Computed values

bare Si0.5Ge0.5(100), with buckled dimers (p(2×2)), O atom (bonded to H and O) of intact adsorbed H2O2, coverage 0.82 per nm² | r2SCAN on r2SCAN+rVV10 geometries (remark: one random arrangement of the alloy; at best metastable, as a reacted form is lower) | ground-state QTAIM charge of O: -0.54 e